Computed values

## BaPd4Bi2 in P4_2/mnm, Sn at the Bi position (Sn(Bi)), 1 in 8
r²SCAN results
DOS within ~0.4 eV of EF: 0.533 states/eV per atom

## Y2CoNiO6 in R-3, Zn substituting for Ni, 1 in 4
PBEsol results
DOS within ~0.4 eV of EF: 0.498 states/eV per atom
spin polarization near EF: -28.81 %
total spin moment ms of the cell: 5.909 Bohr magnetons
largest on-site spin moment: 0.720 Bohr magnetons

## Ti4InSiC2 in P-6m2
SevenNet-0 (machine-learned potential) results
remark: without LO-TO splitting
ω_max(Γ): 541 1/cm

## (0001) Y2Pd6B surface in R-3m, 18.5 Å film
PET-MAD-S 1.6 (machine-learned potential) results
remark: doubtful
surface energy: 1.34 J/m^2